At the transition-state theory with Eckart tunneling on ωB97M-V//ωB97X-D3(BJ) level, the gas-phase reaction Si(OCH3)3(CH2CH2CH3) + Si(NH2)4 → Si(NH2)(OCH3)2(CH2CH2CH3) + Si(NH2)3(OCH3) (second reactant: a molecular model of an amino group; surface modeled: silicon nitride) (remark: not checked against measurements; a lower saddle may exist) shows a log10 of the reaction probability per collision (100 °C, high-pressure limit) of -18.5, a log10 of the reaction probability per collision (200 °C, high-pressure limit) of -16.3, a log10 of the reaction probability per collision (300 °C, high-pressure limit) of -14.9 and a log10 of the reaction probability per collision (400 °C, high-pressure limit) of -13.9.
According to scalar-relativistic PBE0, an isolated neutral Sc–Tl atom pair (lowest electronic state found, classical scattering by the repulsive part of the potential, by centre-of-mass energy) (remark: not checked against measurements) has a momentum-transfer cross section (at 100 eV) of 4.84 Å², a momentum-transfer cross section (at 300 eV) of 2.95 Å², a momentum-transfer cross section (at 1000 eV) of 1.60 Å² and a momentum-transfer cross section (at 3000 eV) of 0.847 Å².
At the HSE06 level, Sn on La's site in hexagonal La2O3 (P-3m1) (in its lowest form at each charge) (remark: not checked against measurements) shows a transition level above valence band (+1/-1) of 2.98 eV, a pressure coefficient of the transition level's height above the valence band (+1/-1) of 12 meV/GPa and a pressure coefficient of the transition level's depth below the conduction band (+1/-1) of -6 meV/GPa.
According to r²SCAN+rVV10, the removal of one surface atom as CuBr(g) on initially bare Cu(100), after adsorbing 1.0 Br per nm² (1.01 nm² cell) (remark: not checked against measurements; an upper bound) has a removal energy (at the easiest site found, with any ligands taken from the surface) of 4.69 eV.
At the r²SCAN with semicore states level, an O atom (bonded to 3 Ga at 1.81 to 1.97 Å) in amorphous Ga2O3 (defect-free, quenched sample 3) (remark: such values missed their lab check; a learned potential made the glass) shows a quadrupole coupling C_Q of ¹⁷O of 5.33 MHz.
At the r²SCAN+rVV10 on rescaled r²SCAN geometries level, Cl<sub>i</sub> in platinum dialuminide (Fm-3m) (under 1 bar of Cl2, if no compound forms) (remark: not checked against measurements; a lower, broken-up form of the interstitial isn't counted) shows a log10 of the solubility in Cl atoms per host atom (100 °C) of -32.6, a log10 of the solubility in Cl atoms per host atom (400 °C) of -19.3 and a log10 of the solubility in Cl atoms per host atom (800 °C) of -13.0.
According to r2SCAN, interstitial sodium (Na<sub>i</sub>) diffusion in sinoite (disilicon dinitride oxide) (path: the lowest for long-range travel along one line, charge +1) (remark: not checked against measurements) has a lowest principal value of the saddle's elastic dipole less the ground state's orientation average (positive if it expands the crystal) of 0.4 eV, a middle principal value of the saddle's elastic dipole less the ground state's orientation average (positive if it expands the crystal) of 0.4 eV and a highest principal value of the saddle's elastic dipole less the ground state's orientation average (positive if it expands the crystal) of 8.3 eV.
At the ωB97M-V//r²SCAN+rVV10 level, CoCp(CO)2 adsorbed on bare Cu2O(111) (coverage 0.81 per nm², intact) (remark: not checked against measurements; the surface is metastable, as it has a lower form; a bond of the surface opens) shows an adsorption energy (negative if bound) of -1.61 eV.
According to r2SCAN, a Zn atom (bonded to 5 O at 2.05 to 2.11 Å) in amorphous InGaZnO<sub>4</sub> cooled from the melt at 270 K/ps (defect-free, quenched sample 7) (remark: such values missed their lab check; a learned potential made the glass) has a quadrupole coupling C_Q of ⁶⁷Zn of 14.6 MHz and a field-gradient asymmetry η of 0.35.
According to ωB97X-D3(BJ), gaseous AlCl3(C2H4)⁻ (doublet, anion of: trichloro(ethylene)aluminium) has a Al-Cl distance (center to ligand) of 2.177 Å, a shortest Al-C distance (center to ligand) of 1.994 Å, a longest Al-C distance (center to ligand) of 2.838 Å, a smallest C2H4-Al-Cl angle of 101 degrees, a largest C2H4-Al-Cl angle of 127 degrees and a smallest Cl-Al-Cl angle of 108 degrees.
According to PBE0-D3(BJ) on r²SCAN+rVV10 geometries, one Ar atom in H-free amorphous silicon oxycarbide with 9 at.% C (Si<sub>42</sub>C<sub>10</sub>O<sub>64</sub> model) (remark: not checked against measurements; the glass is a bond-switching model) has a solution energy at the lowest site (from the free gas, negative if bound, median over 5 cells) of -0.26 eV.
At the CCSD(T)//PBE0-D3(BJ) level, the gas-phase reaction TiH4 + HF → TiH3F + H2 (remark: not checked against measurements) shows a reaction enthalpy at 298 K of -236.0 kJ/mol.
According to HISS, a stack of amorphous Al2O3 on amorphous In3GaZn2O8 (interface 2) (remark: one small model of the interface; the same calculation in HSE06 missed its lab check) has a valence band offset (VBM of amorphous In3GaZn2O8 less that of amorphous Al2O3) of 0.61 eV and a conduction band offset (CBM of amorphous Al2O3 less that of amorphous In3GaZn2O8) of 2.71 eV.
At the rev-vdW-DF2//r²SCAN+rVV10 level, the removal of one surface atom as SiF4(g) on Si0.5Ge0.5(100)-(2×1), with one H on each dimer atom, after adsorbing 4.9 HF per nm² (1.23 nm² cell) (remark: not checked against measurements; a rebuilt layer, which a real surface needn't reach; an upper bound; one random arrangement of the alloy) shows a removal energy (at the easiest site found, with any ligands taken from the surface) of 1.88 eV.
According to HSE06-D3(BJ)//r²SCAN+rVV10, the reaction O-[C4H12NSi]* + MoCl5 → O-MoCl4* + [C4H12NSi]Cl at a full inhibitor layer of bis(dimethylamino)dimethylsilane (bound by SiMe2(NMe2)2 + H* → SiC4H12N* + C2H7N; 1.8 per nm²), less one molecule per cell, on a-Al<sub>2</sub>O<sub>3</sub> slab with 7.2 surface OH per nm² (1.11 nm² cell) (remark: not checked against measurements; one patch of a glass that a learned potential made; other bonds change too; the slab has a lower form) has a reaction energy (from the separated reactants to the adsorbed products) of -1.35 eV and a reaction energy (from the separated reactants to the separated products) of -0.92 eV.
At the RPBE//rev-vdW-DF2 level, Ir(CH<sub>2</sub>CHCH<sub>2</sub>)(CO)<sub>3</sub>* + O* → Ir(CO)<sub>3</sub>* + CH<sub>2</sub>CH(CH<sub>2</sub>)O* on Ir(111) (remark: a bond is so stretched that an adsorbate may be little more than its pieces; a ligand is bound by another atom than usual; the saddle is only one stage's, and another may be higher; the barrier may be far too high, as the path may not begin at the reactant's lowest pose; DFT didn't follow the whole path) shows an activation barrier from the separately adsorbed reactants of 2.79 eV.